{"formula": "vanadium(III) nitride", "sg": "Fm-3m, No. 225", "case": "sheared along [1-10] on (110), cell otherwise free to relax", "xc": "RPBE", "remark": "the same calculation in r2SCAN missed its lab check; in r2SCAN the structure is unstable, or nearly so, even before it's strained; earlier instabilities weren't tested", "theoretical strength in shear τth (first local maximum of the Cauchy stress) [GPa]": 24.0}
{"formula": "Ir-Al compound IrAl", "sg": "Pm-3m, No. 221", "case": "random distribution of Si on the Al sublattice, concentration 24% on the aluminum sublattice, 11.8 per 100 sites overall", "xc": "r2SCAN on PBEsol geometries", "remark": "a cell changed shape, which a film might not allow", "DOS at EF [states/(eV atom)]": 0.22}
{"formula": "Al(C2H5)I adsorbed on Al-terminated D023-ZrAl3(110)", "xc": "rev-vdW-DF2", "remark": "some starts fell apart, so it may be short-lived", "intra-adsorbate Al–I bond length [angstrom]": 2.91}
{"formula": "RuO4 on a Ge(100)-(2×1) slab whose dimer atoms each carry one Cl", "case": "molecular adsorbate, areal density 0.78 nm⁻²", "xc": "r2SCAN+rVV10", "remark": "at best metastable, as a reacted form is lower in r2SCAN+rVV10; a bond of the surface opens", "adsorbate net charge from Bader analysis [e]": -1.20, "vacuum level shift ΔE_vac due to adsorption [eV]": 0.11}
{"formula": "moly disilicide", "sg": "I4/mmm, No. 139", "case": "(001) cleavage through a layer of substitutional Ir on Mo sites, C11b, Ir areal density 2.44 atoms/nm², i.e. 1 per 4 primitive cells of the cleavage plane, no net charge, cleavage between layers separated by 1.33 Å, symmetric Si termination", "xc": "r²SCAN", "remark": "not checked against measurements", "change in relaxed work of separation per Ir atom (bulk-to-surface segregation energy, negative if embrittling) [eV]": -1.50, "relative change in relaxed cleavage energy compared with the pristine crystal [%]": -11.9, "ideal work of separation to form two relaxed surfaces [J/m2]": 4.34}
{"formula": "indium gallium zinc oxide", "sg": "P2/m, No. 10", "case": "Sn-Li pair (Sn_Ga–Li_Zn), Ga and Zn ordered in rows, charge +1, spin 1/2, about C1 symmetry, nucleus: O with 2 Ga at 1.91 to 2.12 Å and 2 Zn at 1.97 to 2.01 Å, 2.69 Å from the atom with the most spin", "xc": "r2SCAN on HSE06 geometries", "remark": "in a test radical the isotropic part was over 25% off the all-electron value", "isotropic part of the ¹⁷O hyperfine tensor [MHz]": -5.40, "anisotropic ¹⁷O hyperfine coupling constant b (A∥ = a + 2b) [MHz]": -7.21}
{"formula": "thermal ALD of HfN on Hf/N-terminated HfN(100) from Hf(N(CH3)2)3Cp, then (CH3)3CNH2", "case": "doses: 10 Pa for 2 s then 100 Pa for 10 s, with 5 s purges", "xc": "a mean-field microkinetic model on optB88-vdW//rev-vdW-DF2 (worse than guessing on published processes)", "remark": "this model missed its lab check; the model lacks some of a nitride's states, so a lack of growth may be false; growth from the precursor alone may be false; the model has no sink for the precursor's carbon, so any that stays limits growth; no growth of HfN, with solid C favoured; that may be false, as this functional puts deposition too far uphill", "net per-cycle Hf growth at 100 °C [atoms/nm²]": 0.00, "net per-cycle N growth at 100 °C [atoms/nm²]": 0.00, "net per-cycle Hf growth at 200 °C [atoms/nm²]": 0.00, "net per-cycle N growth at 200 °C [atoms/nm²]": 0.00, "net per-cycle Hf growth at 300 °C [atoms/nm²]": 0.00, "net per-cycle N growth at 300 °C [atoms/nm²]": 0.00}
{"formula": "hexafluoroacetylacetone (enol) adsorbed on fluorinated rutile TiO2(110), with 5.2 terminal F and 5.2 bridging F per nm²", "case": "coverage 0.87 per nm², intact", "xc": "rev-vdW-DF2//r2SCAN+rVV10", "remark": "not checked against measurements; depends on the slab's thickness; the surface is metastable, as it has a lower form", "adsorption energy (negative if bound) [eV]": -0.41}
{"formula": "pristine Pt(111) slab", "case": "band of the symmetric Ru-O stretch of O bonded to Pt and Ru (one mode per cell) at the reacting site after the step RuO4 → RuO3* + O*, A_cell = 1.1 nm²", "xc": "GGA-PBEsol", "remark": "such values missed their lab check in r2SCAN+rVV10; the product may have lower forms", "harmonic vibrational frequency [cm-1]": 742}
{"formula": "hafnium zirconate", "sg": "P-1, No. 2", "case": "substitutional K impurity at the Hf site (K_Hf), ordered phase of the alloy", "xc": "HSE", "remark": "a further charge may be stable", "most positive stable charge [e]": 1, "lower end of the stable charge-state range [e]": -3}
{"formula": "gaseous GaBr3(OMe2)", "case": "name: tribromo(dimethyl ether)gallium", "xc": "binary-encounter-Bethe (BEB) theory on G0W0 levels//ωB97X-D3(BJ)", "remark": "not checked against measurements", "electron-impact TICS at 100 eV [Å²]": 22.0, "electron-impact TICS at 200 eV [Å²]": 17.2, "electron-impact TICS at 500 eV [Å²]": 10.2, "electron-impact TICS at 1000 eV [Å²]": 6.21}
{"formula": "transition state for H diffusion into Mo(100)", "case": "H coverage 1.3 atoms/nm², between the most stable surface site and the most stable subsurface site up to 2.15 Å deep", "xc": "rev-vdW-DF2", "h_H above the clean-surface top atomic plane [angstrom]": -1.23, "nearest H–Mo separation [angstrom]": 1.79, "atoms-in-molecules (AIM) charge of hydrogen [e]": -0.47}
{"formula": "(10-14) surface of CoCl2 with one extra CoCl2 unit", "case": "reaction Co* + 2 Cl* + HNMe2(g) → CoCl(NMe2)(g) + HCl(g) at the added Co atom (originally bonded to 4 Cl), A = 1.49 nm² per surface cell", "xc": "RPBE//r2SCAN+rVV10", "remark": "r2SCAN+rVV10 missed its lab check on which materials etch; its electronic state is in doubt", "net reaction energy per atom removed [eV]": 1.15}
{"formula": "the gas-phase protolysis WO(OH)2Cl2 + H2O → WO(OH)3Cl + HCl", "xc": "ωB97X-D3(BJ)", "activation entropy at 298 K and 1 bar relative to the separated reactants on the singlet surface [J/(mol K)]": -156.7, "ΔZPE‡ (singlet, relative to separated reactants) [kJ/mol]": -1.9}
{"formula": "hafnium diboride", "sg": "P6/mmm, No. 191", "case": "V_B–F complex, F with 3 Hf and 4 B neighbors, incl. vacancy formation, μ_F from HF with H2 released, μ_B from pure B", "xc": "r²SCAN", "remark": "not checked against measurements", "energy of solution ΔE_sol (ZPE not included) [eV]": 5.55, "heat of solution with zero-point correction [eV]": 5.53}
{"formula": "cleavage of the Si–C bond in Si(OH)3-CH3, a molecular model of low-k organosilicate glass, by the F⁻ ion in water", "case": "plus 2 explicit H2O, etchant conc. 1 M, proceeding associatively", "xc": "LC-ωPBE-D3(BJ)/SMD//B3LYP-D4", "remark": "this method missed its lab check; the change with temperature is unreliable", "log10 of the Eyring rate constant per bond (s⁻¹) at 80 °C and 1 M etchant": -12.1}
{"formula": "amorphous HfO2 surface at a coverage of 6.7 F atoms per nm²", "case": "surface Hf atom (bonded to 3 O and 3 F, and to C of the adsorbate; 2.7 Å below the adsorbate-free surface's top heavy atom) beside intact adsorbed CO, adsorbed at an areal density of 0.84/nm²", "xc": "HSE06 ΔSCF on r2SCAN+rVV10 geometries", "remark": "its lab check passed, but had no case like this; one small patch, and a learned potential made the glass; the surface is metastable, as it has a lower form; less sure for a transition metal in a compound", "EB(Hf 4f7/2) − EB(substrate Hf 4f7/2) [eV]": 0.82}
{"formula": "β-phase Si3N4 (0001) surface with areal densities of 6.0 NH2/nm² and 6.0 NH/nm²", "case": "band of the rock of NH2 bonded to Si (6 modes per cell) at the reacting site before the step N-H* + HfBr4 → N-HfBr3* + HBr, A_cell = 1.5 nm²", "xc": "GGA-PBEsol", "remark": "not checked against measurements; rough, from few k-points", "integrated IR absorption intensity per cell, summed over both in-plane polarisations [km/mol]": 1100}
{"formula": "amorphous SiOₓ with x = 1.5 (modelled as Si44O66)", "case": "reaction Si-Si + HCl → Si-Cl + H-Si of one molecule with one Si-Si bond, at one 2.33 Å bond picked as typical, with the attacked Si bonded to 3 O and 1 Si, and the leaving Si to 1 O and 3 Si at angles of 104°, 108° and 114° to the bond", "xc": "rev-vdW-DF2 on r2SCAN+rVV10 geometries", "remark": "barely checked against measurements; the glass is a bond-switching model; other bonds change too; probably about 0.2 eV too low, to judge by coupled cluster on molecules", "transition-state energy relative to the gas-phase molecule and pristine glass [eV]": 1.66, "transition-state energy above the molecule's lowest state beside the bond [eV]": 1.82}
{"formula": "a-InZnO (In:Zn = 1:5)", "case": "O atom (neighbours Zn at 1.97 Å (which has 4 O), In at 2.07 Å (5 O), Zn at 2.08 Å (5 O)), pristine, quenched model 6, 1 eV broadening, energies calibrated against the measured ZnO peak", "xc": "r2SCAN with a full core hole", "remark": "such values missed their lab check; a learned potential made the glass", "oxygen K-edge photoabsorption onset (defined by σ reaching 0.25 Mb) [eV]": 531.17, "normalized first moment of the O K-edge XAS spectrum over 528–548 eV [eV]": 538.07, "O K-edge NEXAFS peak position (1st of 3) [eV]": 533.6, "O K-edge NEXAFS peak energy (2nd peak out of 3) [eV]": 538.0, "position of the 3rd of 3 oxygen K-edge X-ray absorption peaks [eV]": 546.4}
{"formula": "layered hexagonal GaN co-doped with 16.7 cat% Ca and 16.7 cat% Si, held flat", "case": "in-plane lattice fixed to that of wurtzite (0001) at 0% biaxial strain, one Ga32Ca8Si8N48 special quasirandom structure", "xc": "GGA-PBEsol", "remark": "the same calculation in HSE06 missed its lab check", "calculated band gap (counting any defect levels) [eV]": 1.1}
{"formula": "a-InGaO (In:Ga = 1:5)", "case": "O atom (bonded to 3 Ga; 2.76 Å from the defect) at an O vacancy holding one H (charge -1; as H on metal; the missing O was bonded to 3 Ga; nearest metals Ga at 1.8 Å, Ga at 1.8 Å, Ga at 2.6 Å, Ga at 3.4 Å and Ga at 3.5 Å)", "xc": "r²SCAN", "remark": "not checked against measurements; a learned potential made the glass; metals trap two of the electrons, and in HSE06 such forms are almost never as stable as charge +1; includes a lasting rearrangement of the glass; without the cell's charged background, about 0.2 eV higher per unit of positive charge; with the core hole its sign may differ", "initial-state oxygen 1s core-electron binding energy minus its mean value in the film without defects [eV]": 0.33, "initial-state contribution to the O 1s binding energy shift, referenced to the same atom with no defect present [eV]": -0.39}
{"formula": "AlN:Te (P6_3mc, N_Te = 6.7×10²⁰ cm⁻³, substitutional on 1.39% of the N sublattice)", "case": "periodic charge-neutral dopants, lattice of the undoped crystal from r2SCAN, site point group m, no spin-orbit coupling", "xc": "LAK on r2SCAN geometries", "remark": "not checked against measurements", "doping-induced energy shift of the lowest VBM sublevel, minority spin [eV]": -0.102, "spectral weight of the lowest minority-spin level formed by the splitting of the top of the valence band [%]": 79, "shift of the second-lowest minority-spin VBM-derived level upon doping [eV]": 0.570, "VBM spectral weight in the second lowest of its split levels (minority spin) [%]": 16}
{"formula": "freestanding (100)-oriented antipolar Pbca ZrO2 thin film with a thickness of 6 cation layers", "case": "top and bottom surfaces each with 1 × (3 O removed, 2 N put in their place) per 27 Å² in-plane cell, indices in the 10.1 × 5.3 × 5.1 Å basis", "xc": "HSE06 on r2SCAN+rVV10 geometries", "remark": "not checked against measurements; the bare film is only metastable", "energy to replace 3 O of the bare film with 2 N, using NH3 and producing H2O (negative if favored) [eV]": 4.499, "IE shift vs. bare film (from bulk Ev, avg. of both faces) [eV]": -1.80}
{"formula": "amorphous In-Ga-Zn-O (In:Ga:Zn = 3:1:1)", "case": "O atom (neighbours Zn at 1.90 Å (which has 4 O), Zn at 1.91 Å (5 O), In at 2.01 Å (4 O); 1.8 Å from the defect) at an O vacancy with one H 4.0 Å away (charge -1; as H on metal; the missing O was bonded to 2 In and 2 Zn; the metals nearest to the vacant site are Ga at 1.6 Å, In at 1.6 Å, Zn at 2.1 Å, Ga at 3.2 Å and Zn at 3.4 Å)", "xc": "LAK ΔSCF on r2SCAN geometries", "remark": "not checked against measurements; a learned potential made the glass; it may ionize in a larger cell; metals trap two of the electrons, and in HSE06 such forms are almost never as stable as charge +1; without the cell's charged background, about 0.2 eV higher per unit of positive charge", "O 1s BE shift vs. mean O BE of the defect-free film [eV]": -1.41}
{"formula": "Ru-Al compound Ru2Al3", "sg": "I4/mmm, No. 139", "case": "interstitial B (B_i) diffusion, in the (001) plane, along the fastest axis", "xc": "r2SCAN+rVV10 + harmonic transition-state theory on rescaled r2SCAN geometries and vibrations", "remark": "not checked against measurements", "log₁₀ D (D in m²/s) at 100 °C": -30.9, "log₁₀ D (D in m²/s) at 400 °C": -19.9, "log₁₀ D (D in m²/s) at 800 °C": -14.7, "diffusion activation energy Q (from the slope of the Arrhenius plot at 400 °C) [eV]": 1.83, "base-10 logarithm of the Arrhenius prefactor for diffusion in m²/s at 400 °C": -6.1}
{"formula": "In(OH)2(H2O)-PH2 cluster (model of InP) at the intermediate of In-P bond scission by H3O⁺ acid hydrolysis in water", "case": "6 further explicit waters, etchant at 1 mol/L, hydrolysis; at this point: with the bond whole and no new group other than water on the metal", "xc": "B3LYP-D4/C-PCM", "r(In–P_leaving) [angstrom]": 2.723}
{"formula": "bare AlN(10-10)", "case": "ordered monolayer of the phosphonic acid C6H2F5O3P (R-PO(OH)2 → RPO3H* + H*, R = pentafluorophenyl, H* on a surface anion), 3.24 molecules per nm², 2 per cell", "xc": "rev-vdW-DF2", "remark": "this kind of calculation missed its lab check; protons moved, so the layer isn't quite the equation's product", "monolayer thickness d between the uppermost atoms of the uncoated substrate and of the molecules, neglecting H [angstrom]": 7.7}
{"formula": "a-InZnO (In:Zn = 5:1)", "case": "O atom (bonded to 3 In; to 4 In without the defect; 3.39 Å from the defect) at an O vacancy (charge +2; the missing O was bonded to 3 In and 1 Zn; nearest metals Zn at 1.3 Å, In at 2.3 Å, In at 2.4 Å, In at 2.9 Å and Zn at 3.2 Å)", "xc": "r²SCAN", "remark": "such values missed their lab check; a learned potential made the glass; includes a lasting rearrangement of the glass", "C_Q (e²qQ/h) of ¹⁷O [MHz]": 3.08, "electric field gradient asymmetry parameter": 0.85}
{"formula": "titanium tantalum nitride TiTaN2", "sg": "I4_1/amd, No. 141", "case": "substitutional Sb impurity at the N site (Sb_N), ordered phase of the alloy", "xc": "optB86b-vdW on r2SCAN geometries", "remark": "not checked against measurements", "defect formation energy of dissolved Sb, chemical potentials set by bulk Sb and N2 [eV]": 10.14}
{"formula": "amorphous In-Zn oxide (In:Zn = 1:2)", "case": "O atom (bonded to 1 In and 3 Zn; 3.66 Å from the defect) at an O vacancy (charge +2; the missing O was bonded to 2 In and 2 Zn; nearest metals In at 2.4 Å, Zn at 2.5 Å, Zn at 2.7 Å, In at 2.8 Å and Zn at 2.9 Å)", "xc": "LAK on r2SCAN geometries", "remark": "such values missed their lab check; a learned potential made the glass; includes a lasting rearrangement of the glass; the sign means little, as η is near 1", "C_Q (e²qQ/h) of ¹⁷O [MHz]": -2.52}
{"formula": "amorphous In-Ga-Zn-O (In:Ga:Zn = 10:1:1)", "case": "In atom (bonded to 5 O; 3.10 Å from the defect) at interstitial H (charge -1; as H on metal; nearest metals In at 1.7 Å, Zn at 2.2 Å, Ga at 3.0 Å, In at 3.1 Å and In at 3.5 Å)", "xc": "r²SCAN", "remark": "such values missed their lab check, which had only other elements; a learned potential made the glass; usually not the lowest form at this charge; includes a lasting rearrangement of the glass", "quadrupole coupling constant C_Q of ¹¹⁵In [MHz]": 209, "electric field gradient asymmetry parameter": 0.40}